{"compound": "Fe₃Mn₂O₂₄P₆W", "space_group": "R3, #146", "method": "r²SCAN+U", "largest atomic moment [μB]": 4.33, "magnetisation [T]": 0.10, "lead of parallel spins over the best other order [meV per magnetic atom]": -17}
{"compound": "GaGd₃N", "space_group": "Pm3̄m, #221", "method": "r2SCAN", "remark": "the magnetic order is undecided", "largest atomic moment [μB]": 7.00, "magnetisation [T]": 2.30, "size of the spin polarisation at Fermi level [%]": 43, "lead of parallel spins over the best other order [meV per magnetic atom]": 3}
{"compound": "In₃MgSc₅", "space_group": "P6₃/mcm, #193", "method": "r2SCAN", "largest atomic moment [μB]": 0.31, "magnetisation [T]": 0.09, "size of the spin polarisation at Fermi level [%]": 65, "lead of parallel spins over the best other order [meV per magnetic atom]": 26}
{"compound": "Fe₅Hf₆Ir", "space_group": "Cmmm, #65", "method": "r2SCAN", "largest atomic moment [μB]": 1.32, "magnetisation [T]": 0.00, "size of the spin polarisation at Fermi level [%]": 0.00, "lead of parallel spins over the best other order [meV per magnetic atom]": -34}
{"compound": "RuGa31Sb8As24", "space_group": "Cm", "method": "r²SCAN+rVV10", "largest atomic moment [μB]": 0.35, "magnetisation [T]": 0.00, "lead of parallel spins over the best other order [meV per magnetic atom]": -16}
{"compound": "MgPd₁₄Pt", "space_group": "P4/mmm, #123", "method": "r2SCAN", "largest atomic moment [μB]": 0.41, "magnetisation [T]": 0.23, "size of the spin polarisation at Fermi level [%]": 49, "lead of parallel spins over the best other order [meV per magnetic atom]": 5}
{"compound": "Be₈Ge₄P₁₆Si₃W", "space_group": "I4̄, #82", "method": "r2SCAN", "remark": "the magnetic order is undecided", "largest atomic moment [μB]": 0.92, "magnetisation [T]": 0.04, "lead of parallel spins over the best other order [meV per magnetic atom]": -14}
{"compound": "FeGa₂Ni₉", "space_group": "P4/mmm, #123", "method": "r2SCAN", "largest atomic moment [μB]": 3.19, "magnetisation [T]": 0.64, "size of the spin polarisation at Fermi level [%]": 47, "lead of parallel spins over the best other order [meV per magnetic atom]": 14}